How well do first-principles methods describe UO2(O2)·2H2O (Pnma)?

Density
- expt.: 4.67 g/cm³ (metastudtite)
- expt.: 4.66 g/cm³ (orthorhombic)
- expt.: 4.51 g/cm³
- calculated, r2SCAN+rVV10: 4.72 g/cm³

Formation energy
- expt.: -1825 kJ/mol for UO4(H2O)2, or -1.72 eV/atom (formation enthalpy, 298.15 K)
- expt.: -1784 kJ/mol for UO4(H2O)2, or -1.6809 eV/atom (formation enthalpy, 298.15 K, calorimetry and vapour pressure)
- calculated, r2SCAN+rVV10: -1.728 eV/atom